First-principles data

amorphous Mg56Cu23P21
functional: DFT-r2SCAN
remark: a learned potential made the glass; the alloy has partly unmixed; not converged
thermopower at 300 K: 11.4 μV K⁻¹

amorphous Mg70Zn27Au3
functional: DFT-r2SCAN
remark: a learned potential made the glass; not converged
thermopower at 300 K: 2.4 μV K⁻¹

melt-quenched amorphous Mo-B (28 at.% B, balance Mo)
functional: DFT-r2SCAN
remark: a learned potential made the glass; not converged
thermopower at 300 K: 0.2 μV K⁻¹

melt-quenched amorphous W-Zr-Al (38 at.% Zr and 14 at.% Al, balance W)
functional: DFT-r2SCAN
remark: a learned potential made the glass; not converged
thermopower at 300 K: 2.5 μV K⁻¹

melt-quenched amorphous Pd4Cu3NiP2
functional: DFT-r2SCAN
remark: a learned potential made the glass; not converged
thermopower at 300 K: 5.5 μV K⁻¹

amorphous Cu46Zr46Al8
functional: DFT-r2SCAN
remark: a learned potential made the glass; not converged
thermopower at 300 K: 0.5 μV K⁻¹

melt-quenched amorphous W-Y (36 at.% Y, balance W)
functional: DFT-r2SCAN
remark: a learned potential made the glass; the alloy has partly unmixed; not converged
thermopower at 300 K: 1.7 μV K⁻¹

melt-quenched amorphous W-Al-Hf-Si (25 at.% Al, 15 at.% Hf and 15 at.% Si, balance W)
functional: DFT-r2SCAN
remark: a learned potential made the glass; some cells are partly ordered; not converged
thermopower at 300 K: -2.2 μV K⁻¹

amorphous Ni50B40Ta10
functional: DFT-r2SCAN
remark: a learned potential made the glass; not converged
thermopower at 300 K: 2.0 μV K⁻¹

melt-quenched amorphous W-Mo (37 at.% Mo, balance W)
functional: DFT-r2SCAN
remark: a learned potential made the glass; some cells are partly ordered; not converged
thermopower at 300 K: 5.1 μV K⁻¹

glassy Mo-N-Ti (33 at.% N and 20 at.% Ti, balance Mo)
functional: DFT-r2SCAN
remark: a learned potential made the glass; not converged
thermopower at 300 K: -1.4 μV K⁻¹

glassy Ni-N-Si-W (22 at.% N, 9 at.% Si and 9 at.% W, balance Ni)
functional: DFT-r2SCAN
remark: a learned potential made the glass; not converged
thermopower at 300 K: 3.0 μV K⁻¹